a single Mo adatom on one layer of pseudomorphic Zn on Cu(100) by DFT (PBEsol) (remark: the same calculation in r2SCAN+rVV10 missed its lab check on metal adatoms; the adatom is metastable, as it's lower once it enters or rearranges the surface; the adatom is partly embedded, or the surface buckles under it; the added element's arrangement is assumed) → energy change on adsorbing an isolated atom on the surface (negative if bound) -3.105 eV